{"compound": "dissociation step H2(a) → 2 H(a) over Ir(111) with an adlayer of 2.9 PF3 per nm²", "system": "1.03 nm² surface supercell", "method": "r2SCAN+rVV10//rev-vdW-DF2", "remark": "the same calculation in rev-vdW-DF2 missed its lab check on clean surfaces' barriers; a stray imaginary mode, so a lower structure may lie near; the saddle is mainly another motion than the bond's breaking", "activation barrier from the adsorbed reactant [eV]": 0.05, "reverse activation barrier from the separately adsorbed products [eV]": 1.11, "energy of the transition state relative to the gas-phase reactant [eV]": -0.05}
{"compound": "Mo", "space_group": "Im-3m", "system": "randomly placed V atoms on Mo sites, 6.0 per 100 lattice sites", "method": "PBEsol", "shortest distance from V to the nearest V [Å]": 2.68, "shortest distance from V to the nearest Mo [Å]": 2.65, "shortest distance from Mo to the nearest Mo [Å]": 2.65}
{"compound": "surface-hydroxylated m-ZrO2(-111) (4.5 OH_br/nm²)", "system": "C atom (bonded to 3 H and C; C-C 1.54 Å; one of 2 alike) of intact adsorbed AlEt3, at a coverage of 0.75/nm²", "method": "r2SCAN on r2SCAN+rVV10 geometries", "remark": "a bond of the surface opens", "Bader charge of C (ground state) [e]": 0.01, "Bader charge of C (with the core hole, counting its charge) [e]": -1.05, "adsorbate's gain of Bader electrons with the core hole (which overstates the charge transfer)": 0.09}
{"compound": "Ba:Hf0.5Zr0.5O2 in the antipolar Pbca phase, 3.12 cation% Ba, with compensating V_O on 1.56% of O sites", "system": "polar-phase (001) in-plane lattice, ε_∥ = 0%, this phase in its lowest-energy epitaxial orientation, single quasirandom Zr16Hf15BaO63 supercell", "method": "HSE06 on r2SCAN+rVV10 geometries", "remark": "not checked against measurements", "energy relative to the polar Pca21 film [meV per formula unit]": -12.3}